{"compound": "Pm-3m VTc (100)/P42/mcm AgTaF6 (001)", "method": "r2SCAN+rVV10", "remark": "this method failed a lab check: work of separation", "ideal work of separation [J/m2]": 1.80}
{"compound": "Cmce Ba5Sb4 (100)/Fd-3m Ge (100)", "method": "r2SCAN+rVV10", "ideal work of separation [J/m2]": 1.52, "shortest film–substrate distance [Å]": 2.60, "interfacial dipole [eV]": -0.398}
{"compound": "P3121 Te (10-10)/I4/mcm TlInSe2 (110)", "method": "r2SCAN+rVV10", "ideal work of separation [J/m2]": 0.266, "shortest film–substrate distance [Å]": 3.24}
{"compound": "Fm-3m Al (110)/Pm-3n Mo3Si (110)", "method": "r2SCAN+rVV10", "ideal work of separation [J/m2]": 4.46, "shortest film–substrate distance [Å]": 2.55, "ΔΦ (film relative to the substrate) [eV]": 0.350}
{"compound": "Pm-3m ScPt (110)/P-3m1 La2O3 (0001), coincidence cell 2", "method": "r2SCAN+rVV10", "shortest film–substrate distance [Å]": 2.01, "interfacial dipole [eV]": 1.25}
{"compound": "Ca on top of Ga2AsP (001)", "method": "r²SCAN", "interfacial energy [J/m2]": -2.99}
{"compound": "Pd (001) on corundum-structured Al2O3 (01−12)", "method": "r2SCAN+rVV10", "remark": "this method failed a lab check: a work of adhesion's change between two substrates", "ideal work of separation [J/m2]": 1.49, "metal–substrate work of adhesion Wa (not exceeding 2σ_metal) [J/m2]": 1.49, "θc [deg]": 107, "experiment": "Pd on Al2O3 (α): work of adhesion 1 J/m² ((0001) face, liquid metal, in He, sessile drop contact angle)"}
{"compound": "P21/m ZrTe3 (10-1) contact on Fm-3m CaF2 (110)", "method": "r2SCAN+rVV10 with HSE06 band edges", "remark": "this method failed a lab check: a barrier's change between two metals on one substrate", "n-type Schottky barrier [eV]": 4.97, "p-type Schottky barrier [eV]": 4.52}
{"compound": "Im-3m Nb (110)/I4/mcm Zr2Ni (211)", "method": "r2SCAN+rVV10", "ideal work of separation [J/m2]": 4.03, "shortest film–substrate distance [Å]": 2.53, "ΔΦ (film relative to the substrate) [eV]": 0.781}
{"compound": "Pnma LaYO3 (001)/P42/mnm GeO2 (110) heterojunction, coincidence cell 2", "method": "r2SCAN+rVV10 with HSE06 band edges", "barrier height for holes going from the film to the substrate [eV]": -0.135, "barrier height for electrons going from the substrate to the film [eV]": 2.47}
{"compound": "Sn (100) on rock salt-structured TaN (110)", "method": "r2SCAN+rVV10", "vertical distance across the interface [Å]": 2.12}
{"compound": "YIr2Si2", "space_group": "P4/nmm", "method": "r²SCAN", "formation energy from the elements [eV atom⁻¹]": -1.1}